Computed values

compound	case	method	remark	result
a single Ag adatom at an A step (with a square microfacet) of Pd(111)	-	transition-state theory on r2SCAN+rVV10 with PBEsol's prefactor	this method missed its lab check on barriers; the slab's magnetism may be an artefact	hop-over (roll-over) step-descent rate per path at 25 °C 11000 s⁻¹; hop-over (roll-over) step-descent rate per path at 100 °C 470000 s⁻¹; hop-over (roll-over) step-descent rate per path at 250 °C 3.5e+07 s⁻¹; hop-over (roll-over) step-descent rate per path at 400 °C 3.7e+08 s⁻¹
the aqueous cleavage of the Si-O bond of SiF-O at a corner of the cube Si8O12, whose other corners bear H (a cluster model of SiO2) by H3PO4	3 further explicit waters, etchant at 1 mol/L, associative path	ωB97M-V/C-PCM//B3LYP-D4	this method missed its lab check	ΔG_IM relative to the sum of the isolated reactants (adduct intermediate, T = 25 °C) 55.6 kJ mol⁻¹; G_rel of the second TS (Si–O bond rupture with 2 H transfers, 25 °C, isolated reactants = 0) 79.9 kJ mol⁻¹
V_Si near the Si₄O₅N₂/Si(001) interface	in Si, 5.1 Å from interface 1, site coordinated by 4 Si, E_F at the Si VBM, chemical potential referenced to Si	HSE06	one site in one model; not checked against measurements	formation energy (q = -1) 3.66 eV; formation energy (q = -2) 4.91 eV
m-HfO₂(001) on a-SiO₂	Hf atom (bonded to 6 O at 1.90 to 2.24 Å and 1 H at 1.94 Å; bonded to the added H; 1.6 Å into the monoclinic HfO2 from the interface) at interstitial H (charge -1; 0.4 Å into the monoclinic HfO2 from the interface) in a stack	HSE06	one small model of the interface	IAO partial charge on Hf in the ground state 1.41 e
γ-InSe (R3m) with Cl on 3.12% of the Se sites (5.3×10²⁰ cm⁻³)	bulk layered crystal, periodic array of neutral dopants, site beside 3 In (in its layer's upper half, along z), at the undoped r2SCAN+rVV10 lattice, no spin-orbit coupling	HSE06 on r2SCAN+rVV10 geometries	this method missed its lab check; the sampled k-points may miss some valleys	increase in the absorption threshold energy on adding the same number of electrons to the undoped host in jellium 0.901 eV; optical effective mass of the undoped host with the same number of electrons added in a jellium background 0.328 mₑ; intraband plasma frequency of the pure host at equal electron doping with a homogeneous neutralizing background 1.49 eV
uncoated rutile-phase TiO₂(110)	ordered monolayer of the sulfonic acid C12H26O3S (R-SO3H → RSO3* + H*, R = dodecyl, H* on a surface anion)	BEEF-vdW on rev-vdW-DF2 geometries	not checked against measurements; sensitive to the slab's thickness; a small difference, which magnifies errors	ΔE per added molecule (2.61 → 3.49 molecules/nm², ΔE < 0 favorable) -1.4 eV
Mo-doped α-Ga₂O₃ (space group R-3c), 1.56% Mo on the Ga sublattice, 6.5×10²⁰ cm⁻³	neutral dopants in a periodic supercell, undoped r2SCAN lattice parameters, without SOC	TASK on r2SCAN geometries	not checked against measurements	average majority-spin Mo d-level energy in the conduction band above the valence-band edge 7.02 eV; lower edge of the majority-spin Mo d band in the conduction band relative to the VBM 6.87 eV; E_top − E_VBM of the majority-spin Mo d resonance in the conduction band 7.26 eV; occupation of the Mo d level in the conduction band in the majority-spin channel 0.0 %; localisation on the Mo atom of the majority-spin Mo d band in the conduction band 47 %
gas-phase protolysis Sc(Me-amd)Cp2 + HI → Sc(Me-amd)CpI + CpH	Me-amd: N,N'-dimethylacetamidinate	ωB97X-D3(BJ)	-	entropy of reaction at 298 K and 1 bar 28.6 J/(mol K); ΔZPE_rxn 11.3 kJ mol⁻¹
Ni at the Cu(111)/Ta₂N(0001) coincidence interface (trigonal Ta₂N, Ta-terminated)	substitution at the most compressed Cu site, coverage one solute per 0.72 nm², 13 and 9 surface cells matched, relative rotation 13.9°, Ta₂N strained -1.2% and -1.2%	r²SCAN	not checked against measurements; an idealized interface, with no sites tried inside the Ta2N	segregation energy relative to a substitutional site in bulk Cu (negative = favorable segregation) -0.13 eV
the first intermediate in the aqueous cleavage of the Si-N bond of Si(OH)3-NHSiH3 (a cluster model of silicon nitride) by F⁻	4 further explicit waters, etchant at 1 mol/L, associative path; at this point: adduct	ωB97M-V/SMD//B3LYP-D4	-	Si-N Wiberg bond order (bond to the leaving group) 0.75; intrinsic atomic orbital (IAO) charge on the Si center 1.86 e; q_IAO(leaving N) -1.19 e; Wiberg bond order of the new Si–F bond 0.46
Pca2₁ Hf₀.₅Zr₀.₅O₂ with Zn on 6.25% and W on 6.25% of the cation sites	all stresses relaxed to zero, one SQS model Hf₁₄Zr₁₄Zn₂W₂O₆₄, homogeneous (not domain-wall) switching with polar and spacer layers swapped	LDA	not checked against measurements	relative energy of the reversed state (initial state = 0, dopants not redistributed) 6.9 meV per formula unit; half the switched polarization along c 55.9 μC cm⁻²
Ta(NMe2)5 adsorbed on bare Ta(110)	coverage 0.81 per nm², intact	r2SCAN+rVV10	partly dissociated, with a bond stretched by over 18%; at best metastable, as a reacted form is lower in r2SCAN+rVV10	shortest C_ads–Ta_surf bond distance 2.67 Å; shortest N_ads–Ta_surf bond distance 2.21 Å; shortest H_ads–Ta_surf bond distance 2.17 Å; largest Ta-N bond length change upon adsorption 0.488 Å; largest C-N bond length change upon adsorption 0.029 Å; largest C-H bond length change upon adsorption 0.023 Å